DFT results

Calculations on Ir2HfSi (Cmcm, #63) with r2SCAN meta-GGA yield a reflectivity (450 nm) of 47 %, a reflectivity (550 nm) of 50 %, a reflectivity (633 nm) of 44 % and a reflectivity (650 nm) of 44 %.
With r2SCAN meta-GGA, we obtain for Ti2WC3 (C2/m) an interband part of Im ε(ω) at a photon energy of 0.5 eV of 83, an interband part of Im ε(ω) at a photon energy of 0.75 eV of 51, an interband part of Im ε(ω) at a photon energy of 1 eV of 22, an interband part of Im ε(ω) at a photon energy of 1.25 eV of 13, an interband part of Im ε(ω) at a photon energy of 1.5 eV of 11 and an interband part of Im ε(ω) at a photon energy of 2 eV of 10.
With r2SCAN meta-GGA, we obtain for Zr2Ni4ZnAl (P-3m1) a mean atomic volume of 14.4 Å³ per atom.
With r2SCAN meta-GGA, we obtain for Fe2AlB2 MAB phase a mean interband ε″ (800–2500 nm) of 12.
Calculations on TlBiCoCl6 (P312, #149) with r2SCAN+U+rVV10 yield an electron DOS effective mass of 11 m_e, an effective density of states at the conduction band edge at 300 K of 9.6e+20 cm⁻³, a gap to the next-higher conduction band in the same spin channel of 0.48 eV, a ΔE from CBM to opposite-spin CBM of 0.88 eV, a hole effective mass m_h* of 1.0 m_e and a m_dh* of 1.0 m_e.
With r2SCAN shifted to the HSE06 gap with spin–orbit coupling, we obtain for Ba2BiAlS5 (Pnma, #62) a n(0) of 2.39, an ε_∞ of 5.72, a n at 589 nm of 2.55, a long-wavelength birefringence of 0.071, a birefringence Δn at 589 nm of 0.102 and a V_d of 9.9.
With r2SCAN meta-GGA, we obtain for BaRuGa2Al (P4/mmm, #123) a shortest Ru–Al distance of 2.40 angstrom, a shortest Ru–Ga distance of 2.42 angstrom and a shortest Ba–Ga distance of 3.41 angstrom.
With r2SCAN meta-GGA, we obtain for SrCa2SbO6 (R-3, #148) a Curie temperature of 85 K, a T_MF of 135 K, a θ_CW of 135 K and a magnon bandwidth W of 656 meV.